Calculated properties

Formula, Symmetry, Case, Functional, Result
O7V2Yb2 pyrochlore, -, -, DFT (r2SCAN), E_form -3.07 eV per atom
Tl2Nb3Se6, R32, -, DFT (r2SCAN), V/N 24.6 Å^3/atom
A15 AuZr3, No. 223, (210) facet, DFT (r2SCAN), specific surface energy 1.91 J m-2
magnesium tetraphosphide (MgP4), No. 14, -, r2SCAN+rVV10, compression modulus 66 GPa